| compound | symmetry | system | method | remark | result |
|---|---|---|---|---|---|
| B out-diffusion at the Ni/Si-terminated NiSi(010) surface | - | cell convention b < a < c, B, 1.7 nm⁻², most stable site with depth d ≤ 2.15 Å → most stable site on the surface | RPBE + harmonic transition-state theory on rescaled rev-vdW-DF2 geometries and vibrations | not checked against measurements; a host atom moved far off its site; metastable, as a structure with a displaced host atom lies over 1 eV lower | log10 of the rate constant in s⁻¹ (200 °C) 8.8; log10 of the rate constant in s⁻¹ (300 °C) 9.6; log10 of the rate constant in s⁻¹ (400 °C) 10.1 |
| second intermediate in the aqueous cleavage of the Si-As bond of SiH2(OH)-AsH2 (a cluster model of arsenic-doped silicon) by acid hydrolysis with H3O⁺ | - | 3 further explicit waters, etchant at 1 mol/L, associative path; at this point: adduct | B3LYP-D4/C-PCM | - | Si-As distance (bond to the leaving group) 2.686 Å |
| oxidative attack of H2O2 on the In–As bond of the In(OH)2(H2O)–AsH2 cluster model of InAs in water | - | multistep oxidation pathway, [etchant] = 1 M, without additional explicit water | PBE0-D3(BJ)/SMD//B3LYP-D4 | this method missed its lab check; B3LYP-D4 and ωB97M-V disagree, so the saddle may be misplaced; the metal has fewer neighbors than in many solids, so may react far more easily than its film; the metal may hold too few waters; ωB97M-V's barriers on metals are below measured ones | Gibbs energy barrier at 25 °C (largest rise from the reactants or any minimum reached first) 100.5 kJ/mol; log10 of the Eyring rate per bond in s⁻¹ (25 °C, 1 mol/L of etchant) -4.8 |
| amorphous Ga-Zn oxide (Ga:Zn = 1:2) | - | O atom (neighbours Ga at 1.80 Å (which has 4 O), Zn at 1.91 Å (4 O), Zn at 1.92 Å (4 O)), defect-free, quenched sample 5 | HSE06 ΔSCF on r2SCAN geometries | not checked against measurements; a learned potential made the glass | core-level O 1s binding-energy shift (relative to its element's mean in the defect-free film) -0.77 eV |
| oxygen-transfer redox reaction RhCl(PF3)2(g) + N2O(g) → RhOCl(PF3)2(g) + N2(g) | - | - | r2SCAN-D4//ωB97X-D3(BJ) | the same calculation in ωB97M-V missed its lab check on activation energies; spin-contaminated; a lower saddle may exist; a far lower saddle may exist | activation enthalpy at 298 K (from separated reactants, singlet path) 124.1 kJ/mol |
| reaction Ir(EtCp)(chd)* + O* → Ir(EtCp)* + cyclo[CH(O)CHCH2CH2CHCH]* on Ir(111) precovered with 7.4 O per nm² | - | 1.61 nm² cell, chd: 1,3-cyclohexadiene | RPBE//rev-vdW-DF2 | includes a transfer of charge that depends on the cell, and is probably overstated; an adsorbed state may be short-lived; DFT didn't follow the whole path | activation barrier from the separately adsorbed reactants 2.20 eV |
| hydroxylated m-ZrO2(-111) slab carrying 4.5 bridging OH groups per square nanometre | - | reaction O-H* + Zr(OtBu)4 → O-Zr(OtBu)3* + tBuOH (first ligand exchange), cell area 1.33 nm² | transition-state theory on rev-vdW-DF2//r2SCAN+rVV10 | r2SCAN+rVV10 missed its lab check on barriers; the products lie above the transition state | log10 of the rate constant of crossing the barrier in s⁻¹ (from the adsorbed state, 100 °C) 3.1; log10 of the rate constant of crossing the barrier in s⁻¹ (from the adsorbed state, 200 °C) 5.1; log10 of the rate constant of crossing the barrier in s⁻¹ (from the adsorbed state, 300 °C) 6.4; log10 of the rate constant of crossing the barrier in s⁻¹ (from the adsorbed state, 400 °C) 7.3 |
| a parallel bilayer of MgCl2 on SnS2 in AbC BcA stacking | - | sites lettered from the bottom, anions in capitals, strained to a common lattice | r2SCAN+rVV10 | not checked against measurements | valence band maximum relative to the vacuum above (at 0.28 of the way from Γ to M) -7.014 eV; share of the valence band maximum on layer 1 from the bottom 100 %; share of the valence band maximum on layer 2 from the bottom 0.00 %; conduction band minimum relative to the vacuum above (at M) -5.082 eV; share of the conduction band minimum on layer 1 from the bottom 100 %; share of the conduction band minimum on layer 2 from the bottom 0.00 % |
| amorphous In-Zn oxide (In:Zn = 2:1) | - | In atom (bonded to 6 O at 2.14 to 2.28 Å) (the higher in coupling of 2 such), defect-free, quenched sample 6 | LAK on r2SCAN geometries | such values missed their lab check, which had only other elements; a learned potential made the glass | quadrupole coupling C_Q of ¹¹⁵In 185 MHz |
| an O vacancy near the interface of HfO2/SiO2 on Si(110) | - | 0.3 Å into the amorphous SiO2 from interface 2, the first interface of SiO2 with HfO2, at a site bonded to 1 Hf + 1 Si, Fermi level at the VBM of Si, against O2 molecules | r2SCAN | one site in one model; includes a wider rearrangement of the stack; not checked against measurements | formation energy (charge +1) 5.50 eV |
| CoCl2 (10-14) with one CoCl2 unit added | - | reaction Co* + 2 Cl* + 2 NH3(g) → CoCl2(NH3)2(g) at the added Co atom (originally bonded to 4 Cl), 1.49 nm² supercell | HSE06-D3(BJ)//r2SCAN+rVV10 | not checked against measurements; another spin state is close in energy | overall reaction energy per atom removed -0.88 eV |
| single Hf atom on freestanding 1H-NbS2 monolayer with an S divacancy formed by removing the top and bottom S atoms of one column | - | - | rev-vdW-DF2 | the same calculation in r2SCAN+rVV10 missed its lab check; a lower state that displaces an atom of the sheet isn't counted | binding energy (at its deepest site, against the free atom, positive if bound) 7.27 eV; energy relative to bulk Hf (at its deepest site) -0.79 eV; energy relative to an adatom on the pristine sheet (at its deepest site) 0.45 eV |
| bond cleavage in Al(CH3)2Cl* yielding Al(CH3)2* and Cl* on the Al/Ni-terminated (110) facet of NiAl decorated with Ni adatoms at 22.4 nm⁻² | - | supercell area of 0.94 nm² | RPBE//rev-vdW-DF2 | the surface itself rearranges; the layer rearranges into a higher form than its reference, and a lower one may exist | energy of the transition state relative to the gas-phase reactant -1.17 eV; energy of the transition state less that on the clean surface, both relative to the gas -1.22 eV |
| alpha-Al2O3 | R-3c | interstitial P, charge -1 | HSE06 | - | on-site force constant of P (softest direction) 18.6 eV/Å²; on-site force constant of P (intermediate direction) 37.5 eV/Å²; on-site force constant of P (stiffest direction) 42.6 eV/Å² |
| O/Ru(0001) at θ = 1/4 ML, hcp hollow sites, (2×2) | - | gain peak (mostly the C-H stretch of CH3 bonded to N; the 3rd highest in wavenumber of 3 such) in the infrared difference spectrum (after less before, reacting groups only, field normal to the surface, 20 cm-1 line width) of the step Ti(NMe2)4 → Ti(NMe2)3* + NMe2*, 1.0 nm² surface cell | r2SCAN+rVV10 | such values missed their lab check in r2SCAN+rVV10; the product may have lower forms | harmonic wavenumber 2631 cm-1 |
| hydroxylated α-quartz SiO2(0001) with 9.7 geminal Si–OH per nm² | - | band of the symmetric Si-C stretch of CH3 bonded to Si (mixed with the symmetric Si-O stretch of O bonded to two Si; one mode per cell) at the reacting site after the step O-H* + SiMe3(NMe2) → O-SiMe3* + HNMe2, 1.4 nm² surface cell | rev-vdW-DF2 | the product may have lower forms | mean length of the stretching bonds 1.869 Å |
| an intermediate of the gas-phase ligand exchange MoO2I2 + TiCl4 → MoO2ClI + TiCl3I | - | singlet, with both the old and the new bonds | r2SCAN-D4//ωB97X-D3(BJ) | not checked against measurements | enthalpy at 298 K relative to the separated reactants 38.7 kJ/mol |
| the reaction RhO* → Rh* + O* on Rh(100) | - | - | RPBE//rev-vdW-DF2 | - | activation barrier from the adsorbed reactant 0.26 eV |
| rock-salt TaC | Fm-3m | W on Ta's site next to a vacancy of Ta, in the lowest form on its migration path | RPBE | a rival form or path lies close; not checked against measurements | relaxation volume -4.1 Å³ |
| ZnSe | - | Sb_Se center, [defect] = 1×10²⁰ cm⁻³, q = -1, ignoring scattering from mobile carriers | HSE06 (partly with r2SCAN force constants) + T-matrix and Boltzmann transport | the same calculation in r2SCAN missed its lab check on dopants that give free carriers; the defect's scattering is probably a little low; the change in the bonds probably reaches beyond the atoms calculated | lattice thermal conductivity at 200 K 22.5 W/(m K); lattice thermal conductivity at 400 K 11.1 W/(m K); lattice thermal conductivity at 600 K 7.03 W/(m K) |
| monoclinic HfO2 | P21/c | Tc on Hf's site, charge +1, spin 1, about C1 symmetry, nucleus: O with 1 Tc at 1.93 Å and 2 Hf at 2.14 to 2.20 Å, 1.93 Å from the atom with the most spin | PBEsol on HSE06 geometries | - | isotropic ¹⁷O hyperfine coupling a -3.04 MHz; axial ¹⁷O hyperfine coupling b (A∥ = a + 2b) -5.52 MHz; quadrupole coupling eQVzz/h of ¹⁷O -3.67 MHz; net spin on the atom (in its Voronoi cell) 0.098 electrons |
| HfH2F2 + H2 → HfH3F + HF (gas-phase protonolysis) | - | - | ωB97X-D3(BJ) | - | Hf-H distance (new bond in the first product) 1.85 Å; Hf-H Mayer bond order (new bond in the first product) 0.96; Hirshfeld charge on the Hf in the first product 0.81 e; H-F distance (new bond in the second product) 0.93 Å; H-F Mayer bond order (new bond in the second product) 0.97 |
| gaseous GaMe(OAc) | - | name: (acetato)(methyl)gallium | binary-encounter-Bethe (BEB) theory on G0W0 levels//ωB97X-D3(BJ) | not checked against measurements | electron energy at the peak of the ionization cross section 82 eV |
| anatase TiO2 (I41/amd) containing 4.6×10²⁰ cm⁻³ substitutional Cl on O sites (0.781% site fraction) | - | neutral-dopant supercell, cell held at the pristine r2SCAN lattice, mirror-only site symmetry, spin-orbit coupling omitted | LAK on r2SCAN geometries | the same calculation in HSE06 missed its lab check; another form is close in energy, and other methods may prefer it | optical effective mass (undoped host with as many electrons in rigid bands) 0.801 m_e; unscreened plasma energy (undoped host with as many electrons in rigid bands) 0.887 eV |